First-principles data

| formula | symmetry | functional | result |
|---|---|---|---|
| BaSbS2F | P-1 | r2SCAN+rVV10 | valence-band density-of-states effective mass 5.9 m_0; effective density of states at the valence band edge at 300 K 3.6e+20 cm^-3; splitting of the top two valence bands 0.00 eV |
| Rh3IrZn | C2/m | r2SCAN | resistivity–mean free path product along the worst axis 20.8 ×10⁻¹⁶ Ω m²; transport spin polarization 1 % |
| CaBiO(PO4) | P-1 | r2SCAN | EFG tensor eigenvalue Vzz for Ca -1.73 ×10²¹ V/m²; asymmetry parameter of the electric field gradient at Ca 0.58; magnitude of the Ca quadrupole coupling constant 1.70 MHz; highest Ca NQR frequency 0.352 MHz; EFG tensor eigenvalue Vzz for Bi -79.6 ×10²¹ V/m²; asymmetry parameter of the electric field gradient at Bi 0.36 |
| ScMnPt6 | P4/mmm | r2SCAN | density of states at the Fermi level with spin-orbit coupling 0.82 per eV per atom; cohesive energy including spin-orbit coupling 5.55 eV atom⁻¹ |